First-principles data

Task: estimate the r²SCAN+rVV10 result for tetragonal SrPtSb (I4_1md, #109).
Answer: unscreened plasma energy of free electrons 3.66 eV, least unscreened plasma energy over polarisations 3.39 eV, lowest plasmon 1.18 eV, width of clear window above plasmon 0.00 eV, plasmonic quality −ε1/ε2 at 633 nm 0.18 and sunlight absorbed by an opaque piece 53 %

Task: estimate the r²SCAN+rVV10 result for monoclinic Sr2SbO2Te2 (C2/m, #12).
Answer: states at Fermi level with spin-orbit coupling 0.19 per eV per atom

Task: estimate the r²SCAN result for orthorhombic CrFe14Ga (Cmmm, #65).
Answer: nearest neighbours (Fe–Fe) 2.45 Å, nearest neighbours (Cr–Fe) 2.49 Å and nearest neighbours (Fe–Ga) 2.49 Å

Task: estimate the r²SCAN result for hexagonal ZrRe2 (P6_3/mmc, #194).
Answer: bulk modulus 267 GPa

Task: estimate the r²SCAN result for orthorhombic CeFeH5 (Immm, #71).
Answer: spin polarisation of current -82 %

Task: estimate the r²SCAN+rVV10 result for the 237Np Mössbauer resonance in rhombohedral Cs3Sc3NpSe8 (R-3m, #166).
Answer: isomer shift against NpAl2 (Np) -2 mm/s

Q: What does r²SCAN give for EuZnGe (P63/mmc)?
A: The permittivity at 633 nm (ε1) is 6.1 and the permittivity at 633 nm (ε2) is 19.

Q: What does r²SCAN give for hexagonal Zr6TiAs2 (P-62m, #189)?
A: The field gradient Vzz (Ti) is 0.69 ×10²¹ V/m², the field gradient's asymmetry (Ti) is 0.00, the quadrupole coupling size (Ti) is 4.12 MHz, the highest NQR line (Ti) is 0.882 MHz, the field gradient Vzz (As) is 2.05 ×10²¹ V/m² and the field gradient's asymmetry (As) is 0.00.

Q: What does r²SCAN give for stumpflite (PtSb)?
A: The interband ε2 (3 eV) is 7.7 and the interband ε2 (5 eV) is 8.2.

Task: estimate the r²SCAN+U+rVV10 result for monoclinic Co(NO3)2·2H2O (P2_1/c, #14).
Answer: energy above hull 0.0 meV/atom and density 2.60 g/cm³

Task: estimate the r²SCAN result for Sr2Ni12P7 (P-6).
Answer: states at the Fermi level 0.70 per eV per atom

Q: What does r²SCAN give for tetragonal MnRuPdSn (I-4m2, #119)?
A: The states at Fermi level with spin-orbit coupling is 0.21 per eV per atom.

Task: estimate the r²SCAN+rVV10 result for tetragonal RbK2TeF (P4/mmm, #123).
Answer: electrons per atom (filled shells, Te 5p) 5.3, band centre from the valence band top (filled shells, Te 5p) -0.56 eV, electrons per atom (filled shells, F 2p) 5.8 and band centre from the valence band top (filled shells, F 2p) -4.22 eV

Q: What does r²SCAN give for triclinic DyCuW2O8 (P-1, #2)?
A: The hole mass (at 14° from b) is 2.4 m_e, the hole mass (at 6° from the normal to the bc plane) is 3.7 m_e and the hole mass (at 7° from c) is 9.1 m_e.

Task: estimate the r²SCAN result for tetragonal Zr4RhZn (I422, #97).
Answer: resistivity times mean free path along worst axis 24.8 ×10⁻¹⁶ Ω m²

Q: What does r²SCAN+rVV10 give for YInSe3 (R3m)?
A: The bulk modulus is 36 GPa.